{"compound": "CaMgTi₄O₈", "space_group": "Amm2", "method": "hybrid DFT (HSE06)", "remark": "doubtful", "calculated energy band gap [eV]": 0.81}